formula; space group; functional; remark; result
RuCl₂F₂; No. 55; r²SCAN+rVV10; -; "largest atomic moment 1.08 μB; magnetisation 0.00 T; lead of parallel spins over the best other order -21.7 meV per magnetic atom"
ZrGa; I41/amd; DFT-r2SCAN; -; "density 6.96 g/cm³; energy above competing phases -56 meV/atom; cohesive energy 4.99 eV/atom; states at Fermi level 0.47 per eV per atom"
magnesium thioaluminate; No. 82; r²SCAN+rVV10; -; net moment 0.00 μB/atom
barium cuprate; No. 63; DFT-r2SCAN; -; volume 16.2 Å³/atom
LiCrVF₆; No. 149; PBE+U; -; density 3.69 g/cm³
N2IO6Br; P1; rev-vdW-DF2; -; energy of formation -0.23 eV/atom
Cs₂MgH₄; No. 139; G0W0 with the Bethe-Salpeter equation (from r²SCAN); estimated for the indirect exciton, with the direct one at 4.86 eV; computed optical gap by G0W0 and the Bethe-Salpeter equation 4.61 eV
Re₂Be₃B; No. 194; DFT-r2SCAN; -; net moment 0.00 μB/atom
SrCaFe₂O₅; No. 26; DFT-r2SCAN; -; net moment 0.00 μB/atom
CaBiSc3Te4; P2/m; DFT-HSE06; -; computed band gap 0.00 eV
YAlWO₆; No. 149; DFT-r2SCAN; -; "density 6.21 g/cm³; energy above competing phases 29 meV/atom; cohesive energy 6.71 eV/atom"
gammas-lithium iron silicate; -; r²SCAN+U; -; "density 3.22 g/cm³; energy above competing phases -23 meV/atom"